Simulation summary

Crystal; System; Functional; Remark; Electric quadrupole coupling constant C_Q of the O-17 nucleus [MHz]
amorphous InGaZnO4 of low density (4.75 g/cm³); "O atom (bonded to 2 Ga and 1 Zn; 3.29 Å from the defect) at an O vacancy holding two H (charge +2; as one H on metal and a hydroxyl; the missing O was bonded to 1 Ga and 2 Zn; nearest metals Ga at 1.8 Å, Zn at 2.5 Å, Zn at 2.8 Å, In at 3.1 Å and Ga at 3.7 Å)"; HSE06 on r2SCAN geometries; "such values missed their lab check; a learned potential made the glass"; 4.22